Simulation summary

Compound & Case & Functional & Remark & Result \\
\hline
amorphous SiO$_{2}$ surface with an OH density of 4.1 nm⁻² & reaction O-H* + SiCl4 → O-SiCl3* + HCl, 1.45 nm² cell, gas at 10 Pa & transition-state theory on r2SCAN+rVV10 & this method missed its lab check on sticking probabilities; one patch of a glass that a learned potential made; the adsorbed and transition states count from slightly different forms of the surface; the slab has a lower form & Arrhenius activation energy for reaction from the adsorbed state (250 °C) 1.04 eV; lg(A/s⁻¹) for the forward reaction of the adsorbed reactant, T = 250 °C 11.2; log10(k/s⁻¹) from the adsorbed state at 250 °C 1.1 \\
bare Ru(0001) slab & reaction C4H10O3P* + H2O → BuPO3H2 + OH* at a full inhibitor layer of butylphosphonic acid (bound by BuPO3H2 → PC4H10O3* + ½ H2; 5.7 per nm²), 1.57 nm² cell, gas at 10 Pa & transition-state theory on optB88-vdW//r2SCAN+rVV10 & r2SCAN+rVV10 missed its lab check on layers' densities and losses; a higher saddle may lie on the way; a lower path may exist; includes a rearrangement of the surface & Arrhenius activation energy for reaction from the adsorbed state (250 °C) 1.72 eV; log10(k/s⁻¹) from the adsorbed state at 250 °C -3.3 \\
amorphous Al2O3 with 7.2 OH per nm², carrying the product of O-H* + RuO4 → O-RuO3(OH)* & reaction RuO3(OH)* + H2 → (RuO3(OH)·H2)* (with its H-H bond parted), 1.11 nm² cell, gas at 10 Pa & transition-state theory on optB88-vdW//r2SCAN+rVV10 & not checked against measurements; one patch of a glass that a learned potential made; the slab has a lower form & Arrhenius activation energy for reaction from the adsorbed state (250 °C) 0.17 eV; log10(k/s⁻¹) from the adsorbed state at 250 °C 9.5; log10 of the rate constant of the reverse reaction in s⁻¹ at 250 °C -14.4; base-10 logarithm of the reactive sticking coefficient, 250 °C -3.1 \\
amorphous Si$_{3}$N$_{4}$ with 4.3 NH$_{2}$ and 4.3 NH per 100 Å² of surface & reaction N-H* + Mo(NMe2)4 → N-Mo(NMe2)3* + HNMe2 (Mo(NMe2)4 = tetrakis(dimethylamido)molybdenum), 1.16 nm² cell, gas at 10 Pa & transition-state theory on r2SCAN+rVV10 & this method missed its lab check on sticking probabilities; its edge-sharing tetrahedra may be unusually reactive; one patch of a glass that a learned potential made; the adsorbed and transition states count from slightly different forms of the surface; the slab has a lower form & Arrhenius activation energy for reaction from the adsorbed state (250 °C) 0.63 eV; lg(A/s⁻¹) for the forward reaction of the adsorbed reactant, T = 250 °C 11.9; log10(k/s⁻¹) from the adsorbed state at 250 °C 5.8 \\
amorphous HfO$_{2}$ surface with an OH density of 6.7 nm⁻² & reaction O-H* + SiH4 → O-SiH3* + H2, 1.19 nm² cell, gas at 10 Pa & transition-state theory on r2SCAN+rVV10 & this method missed its lab check on sticking probabilities; one patch of a glass that a learned potential made & Arrhenius activation energy for reaction from the adsorbed state (250 °C) 0.73 eV; lg(A/s⁻¹) for the forward reaction of the adsorbed reactant, T = 250 °C 11.2; log10(k/s⁻¹) from the adsorbed state at 250 °C 4.2; log10 of the rate constant of the reverse reaction in s⁻¹ at 250 °C 1.2; base-10 logarithm of the reactive sticking coefficient, 250 °C -7.3 \\
pristine (100) surface of TiN & reaction MoF6 → MoF5* + F* at a full inhibitor layer of acetic acid (bound by AcOH → C2H3O2* + ½ H2; 5.6 per nm²), 1.78 nm² cell, gas at 10 Pa & transition-state theory on rev-vdW-DF2//r2SCAN+rVV10 & not checked against measurements; each molecule is taken to wait as the bound ion; from a constrained structure, not a true saddle; its electronic state is in doubt; the adsorbed precursor is ionized, so this holds only at about one per cell; the inhibitors move aside, over an unknown barrier; the top may be a constrained point on the way into the layer; with estimated vibrations & Arrhenius activation energy for reaction from the adsorbed state (400 °C) 1.68 eV; log10(k/s⁻¹) from the adsorbed state at 400 °C -0.8; log10 of the site-normalized forward reaction rate in s⁻¹ at 400 °C, treating the reaction as irreversible -2.8 \\